DFT results

crystal  symmetry  case  method  result
AgCuAl2Te4  I-4  (110) face, outermost layer AgAlTe2, subsurface CuAlTe and, on the other side, outermost layer Te, subsurface CuAlTe  r2SCAN+rVV10  avg. surface energy γ_s 0.47 J m-2; energy of the lowest unoccupied surface state below the CBM 0.24 eV; tensile surface stress averaged over both faces and all in-plane directions 0.7 N/m
GaSe2  P1  S on Se's site, site 1a at 0.84 0.42 0.97, in the growth that favours it most  r2SCAN+rVV10 with HSE06 band edges  formation energy at the VBM for charge state 0 0.06 eV
cubic Sc2O3  Ia-3  N on O's site  r²SCAN  metastable (3+/4+) thermodynamic transition level above the valence band edge 0.55 eV; metastable (2+/3+) thermodynamic transition level above the valence band edge 0.44 eV; metastable (+/2+) thermodynamic transition level above the valence band edge 1.09 eV; metastable (0/+) thermodynamic transition level above the valence band edge 0.96 eV
MgHgTe2  R3m  neutral Te vacancy, site 3a at 0 0 0.87, Te-rich  r2SCAN+rVV10  defect formation energy 1.82 eV
LaSiBO5 stillwellite  P31  B–Si antisite pair, charge: 0  r²SCAN  close anti-site pair energy 1.49 eV
Sr(SCN)2  C2/c  hydrogen at an interstitial site  DD-RSH-CAM  (0/+) thermodynamic transition level above the valence band edge 3.09 eV; (0/+) thermodynamic transition level below the conduction band edge 3.43 eV; (-/0) thermodynamic transition level above the valence band edge 3.38 eV; (-/0) thermodynamic transition level below the conduction band edge 3.14 eV
beta-TeO2  Pbca  N on O's site, site 8c at 0.14 0.17 0.97  HSE06  (0/+) thermodynamic transition level above the valence band edge 0.95 eV; (0/+) thermodynamic transition level below the conduction band edge 2.34 eV; (-/0) thermodynamic transition level above the valence band edge 0.98 eV; (-/0) thermodynamic transition level below the conduction band edge 2.31 eV
YZr3Ir2  Pmc21  (011) face, outermost layer YZrIr, subsurface Zr  r²SCAN  workfunction 3.53 eV